[r2SCAN] V₄WRu (Cmmm), -3% biaxial strain parallel to (001): maximum first-shell bond length around tungsten = 2.631 Å, strain along the (001) plane normal = 2.781 %
[SevenNet-l3i5 (machine-learned potential)] AgCuSi (F-43m): bulk modulus = 103 GPa